| Compound | Space group | System | Method | Remark | Result | observed |
|---|---|---|---|---|---|---|
| In$_2$Ga$_2$S$_2$TeSe | No. 157 | neutral vacant gallium site (Va$_\text{Ga}$) (site 4 of 4), supercell size: 24 atoms | PBEsol+D3 | doubtful | total spin magnetic moment of the cell 0.090 μB; largest local spin magnetic moment μ$_{spin}$ 0.011 μB | - |
| CaF2-type AuIn$_2$ | - | substitutional palladium on the gold site (Pd$_\text{Au}$), substitution level 1/8 | DFT-PBE | - | lattice parameter a 6.664 Å; average distance from the dopant site to its 8 nearest neighbors 2.819 Å; relative change in volume per atom -0.882 % | - |
| CSi$_2$ | No. 156 | neutral interstitial oxygen (O$_\text{i}$), supercell of 24 atoms, under carbon-rich conditions | DFT-PBEsol | doubtful: the cells may differ in a second way, such as a distortion that only some of them made, so their differences needn't come from the stated change | defect formation enthalpy ΔH$_f$ -3.94 eV | - |
| Fe$_2$SbAsS$_2$(010) surface | No. 2 | 5.4 Å thick layer | WC | doubtful: it includes the strain energy of another functional's geometry | surface formation energy 1.22 J/m2 | - |
| Ga$_3$Se$_2$S | No. 8 | 2D form, 1L | PET-OMat-S+D3(BJ) (machine-learned potential) | - | cleaving energy 0.29 J/m2 | - |
| indium gallium selenide InGaSe$_2$ | No. 160 | 2D form, 2-layer slab | DFT (LDA) | - | calculated smallest direct gap 0.989 eV | - |
| scandium titanium nitride Sc$_3$TiN$_4$ | No. 221 | - | DFT-PBE | - | lattice parameter a 4.436 Å | - |
| W$_3$GeSi$_5$ | No. 44 | - | DFT-PBE | - | enthalpy of formation -0.25 eV per atom | - |
| yttrium scandium indium nitride YSc$_2$InN$_4$ | No. 10 | - | PET-MAD-S 1.6 (machine-learned potential) | - | bulk elastic modulus 176 GPa | - |
| BaSnF4 | P4/nmm | sheet, 2 layers | MACE-MPA-0+D3(BJ) (machine-learned potential) | - | cleaving energy 0.31 J/m2 | - |
| Bi2O2Se | I4/mmm | Ge substituting for Bi, 1 in 10 | DFT-PBE | doubtful | energy of substitution 1.02 eV | - |
| Cd$_2$HgSeTe$_2$(11$\bar{2}$0) surface | No. 156 | 4.5 Å thick layer | DFT (r2SCAN) | - | conduction band minimum below the vacuum level 3.49 eV | - |
| Pd$_4$SeS$_7$ | No. 146 | - | optB86b-vdW | - | calculated bandgap energy 0.00 eV | - |
| θ-TaN | P-6m2 | - | rev-vdW-DF2 | - | DOS near E$_F$ (about ±0.4 eV) 0.052 states/eV per atom | - |
| Sn2Ge3Si3 | P1 | neutral Ge vacancy (next to 2 Ge and 2 Si), 32-atom cell | DFT-PBEsol | - | average outward displacement of the defect's nearest neighbors -0.582 Å; maximum atomic displacement in the host lattice 2.060 Å | - |
| zirconium tantalum carbide ZrTa$_2$C$_3$ | No. 71 | (001) surface plane, 4.8 Å thick layer | DFT (r2SCAN) | doubtful: it includes the strain energy of another functional's geometry | surface formation energy 4.08 J/m2 | - |
| intermetallic Au$_3$Cu$_3$Sn$_2$ | No. 38 | neutral interstitial hydrogen (H$_\text{i}$), 32-site supercell, all Δμ = 0 relative to the elemental phases | PET-OMat-S (machine-learned potential) | doubtful: it relaxed to a cell whose proportions differ from the given one's by over 8% | defect formation enthalpy ΔH$_f$ 0.48 eV | - |
| ScBC | No. 194 | neutral carbon interstitial (C$_\text{i}$), supercell size: 24 atoms | DFT (LDA) | - | DOS near E$_F$ (about ±0.4 eV) 0.199 states/eV per atom | - |
| Si$_2$CGe(11$\bar{2}$0) surface | No. 156 | 7.0 Å thick layer | DFT-PBE | doubtful: the gap is so narrow that the bands may be crossed or inverted | calculated bandgap energy 0.05 eV | - |
| cesium rubidium hydride CsRb$_3$H$_4$ | No. 221 | neutral vacant hydrogen site (Va$_\text{H}$) (next to 2 Cs and 4 Rb), 32-site supercell, all Δμ = 0 relative to the elemental phases | PBE+D3(BJ) | doubtful: it includes the strain energy of another functional's geometry | defect formation enthalpy ΔH$_f$ 1.46 eV | - |
| titanium tin oxide TiSn$_3$O$_8$ | No. 65 | neutral interstitial hydrogen (H$_\text{i}$), 24-site supercell, all Δμ = 0 relative to the elemental phases | DFT-PBEsol | - | defect formation enthalpy ΔH$_f$ 0.41 eV | - |
| hafnia(100) surface | No. 137 | 5.4 Å thick layer | HSE06@PBE | - | calculated bandgap energy 4.29 eV | bulk HfO2 (phase not stated): band gap 5.65 eV (indirect) |
| RhAsI | No. 156 | 2D form, 3-layer slab | DFT-PBEsol | doubtful | vacuum work function 4.62 eV | - |
| In3P2As | I-4m2 | (100) surface, 8.5 Å film | LAK | - | ionization potential 5.43 eV | - |